Calculations on a Cl atom (in ClMoO2; bonded to Mo) of reacted MoO2Cl2 (split into ClMoO2 (on O and Y) and Cl (on Y)) on fluorinated bixbyite-type Y₂O₃(111) with 3.1 F atoms/nm² in bridge sites (coverage = 0.52/nm2) with r2SCAN+rVV10 (remark: other products may be lower) yield a bonded Cl–Mo distance of 2.25 Å and a vertical distance above the highest heavy atom of the adsorbate-free surface of 2.8 Å.

With r2SCAN+rVV10, we obtain for a Cl atom (in ClMoO2; bonded to Mo) of the adsorbed product of the step MoO2Cl2 → MoO2Cl* + Cl* on O-covered Mo(110) (0.50 ML, threefold sites, 2×1) (coverage = 0.89/nm2) (remark: the product may have lower forms) a bonded Cl–Mo distance of 2.28 Å and a vertical distance above the highest heavy atom of the adsorbate-free surface of 3.0 Å.

With r2SCAN+rVV10, we obtain for a Cl atom (bonded to Mo) of intact adsorbed MoCl5 on silanol-terminated SiO₂ (α-cristobalite, (101) face) with 4.9 single ≡Si–OH sites per nm² (coverage = 0.61/nm2) a bonded Cl–Mo distance of 2.22 Å and a vertical distance above the highest heavy atom of the adsorbate-free surface of 4.0 Å.